DFT results

Q: What does r2SCAN give for intermetallic TiTa$_2$Ru$_3$ [P4/mmm]?
A: The real part of the dielectric constant at a wavelength of 633 nm is 14 and the ε″(633 nm) is 21.

Task: estimate the r2SCAN result for RuB [P-6m2].
Answer: real part of the dielectric constant at a wavelength of 633 nm 6.5 and ε″(633 nm) 15

Task: estimate the r2SCAN result for intermetallic NbPt$_9$In$_2$ [P4/mmm].
Answer: real part of the dielectric constant at a wavelength of 633 nm 8.7 and ε″(633 nm) 43

Q: What does r2SCAN+rVV10 give for La4Se3 [R-3m]?
A: The real part of the dielectric constant at a wavelength of 633 nm is -1.6 and the ε″(633 nm) is 4.8.

Task: estimate the r2SCAN result for ScMn$_2$Si$_2$ (scandium manganese silicide) [I4/mmm].
Answer: real part of the dielectric constant at a wavelength of 633 nm 2.1 and ε″(633 nm) 19

Task: estimate the r2SCAN result for SrMgPdGe$_2$ (strontium magnesium palladium germanide) [I$\bar{4}$m2].
Answer: real part of the dielectric constant at a wavelength of 633 nm 2.9 and ε″(633 nm) 13

Task: estimate the r2SCAN result for intermetallic MoNi$_2$Au [P4/mmm].
Answer: real part of the dielectric constant at a wavelength of 633 nm -2.3 and ε″(633 nm) 29

Q: What does r2SCAN give for intermetallic MgHf$_2$Zr [P4mm]?
A: The real part of the dielectric constant at a wavelength of 633 nm is -5.4 and the ε″(633 nm) is 22.

Task: estimate the r2SCAN result for MgCu5In7 [Imm2].
Answer: real part of the dielectric constant at a wavelength of 633 nm -28 and ε″(633 nm) 23

Task: estimate the r2SCAN result for V2Ru3Pd3 [Pmmm].
Answer: real part of the dielectric constant at a wavelength of 633 nm -14 and ε″(633 nm) 52

Q: What does r2SCAN give for intermetallic TiIr$_2$ [C2/m]?
A: The real part of the dielectric constant at a wavelength of 633 nm is 15 and the ε″(633 nm) is 33.

Task: estimate the r2SCAN result for Ba$_2$Pt$_6$SnAs (barium platinum tin arsenide) [C2/m].
Answer: real part of the dielectric constant at a wavelength of 633 nm 0.56 and ε″(633 nm) 20

Task: estimate the r2SCAN result for La6Ir2Pt [P-31m].
Answer: real part of the dielectric constant at a wavelength of 633 nm -5.6 and ε″(633 nm) 14

Q: What does r2SCAN give for Ir$_4$Sr$_2$Ge$_3$As [P$\bar{4}$m2]?
A: The real part of the dielectric constant at a wavelength of 633 nm is -5.4 and the ε″(633 nm) is 16.

Q: What does r2SCAN give for TaPt6Cu [P4/mmm]?
A: The real part of the dielectric constant at a wavelength of 633 nm is 11 and the ε″(633 nm) is 38.

Task: estimate the r2SCAN+rVV10 result for intermetallic Sn$_4$Bi [P2$_1$/c].
Answer: real part of the dielectric constant at a wavelength of 633 nm -35 and ε″(633 nm) 20

Task: estimate the r2SCAN result for HfPt4Zn2Ga [P4/mmm].
Answer: real part of the dielectric constant at a wavelength of 633 nm 0.88 and ε″(633 nm) 18

Q: What does r2SCAN give for Pd$_2$Pt$_9$Sb (palladium platinum antimonide) [P4/mmm]?
A: The real part of the dielectric constant at a wavelength of 633 nm is -15 and the ε″(633 nm) is 23.

Q: What does r2SCAN give for intermetallic Nb$_2$VRh [P4$_2$/mmc]?
A: The real part of the dielectric constant at a wavelength of 633 nm is -6.4 and the ε″(633 nm) is 37.

Q: What does r2SCAN give for Ni$_2$PdPtGe$_2$ (nickel palladium platinum germanide) [P4mm]?
A: The real part of the dielectric constant at a wavelength of 633 nm is 0.14 and the ε″(633 nm) is 19.

Q: What does r2SCAN give for intermetallic Ca$_5$Cu$_2$Ag [I4/mcm]?
A: The real part of the dielectric constant at a wavelength of 633 nm is -11 and the ε″(633 nm) is 7.3.

Q: What does r2SCAN give for CaPd$_3$P (calcium palladium phosphide) [P4/nmm]?
A: The real part of the dielectric constant at a wavelength of 633 nm is 1.1 and the ε″(633 nm) is 18.

Task: estimate the r2SCAN result for intermetallic MnIrCuGa [F$\bar{4}$3m].
Answer: real part of the dielectric constant at a wavelength of 633 nm 3.1 and ε″(633 nm) 25

Q: What does r2SCAN give for Ho [R$\bar{3}$m]?
A: The real part of the dielectric constant at a wavelength of 633 nm is -2.1 and the ε″(633 nm) is 20.